{"formula": "orthorhombic Mo3Ga3B", "sg": "Imm2", "xc": "HSE12s", "calculated energy gap [eV]": 0.0}